Calculated properties

CsInSn$_{2}$S$_{6}$ (P$\bar{3}$1m, No. 162); GGA-PBE; atomic volume 31.8 Å³ per atom